Simulation summary

compound & symmetry & method & result \\
\hline
C$_{20}$H$_{20}$CoN$_6$O$_{10}$ & P-1, no. 2 & r2SCAN+rVV10 & average spin moment m$_s$ per Co site including the moments it induces 3 μ_B \\
Ca$_5$Bi$_2$As & Pnma, no. 62 & r2SCAN+rVV10 & avg. Bader vol. (Ca) 16.3 Å³; avg. Bader vol. (Bi) 54.3 Å³; avg. Bader vol. (As) 44.9 Å³ \\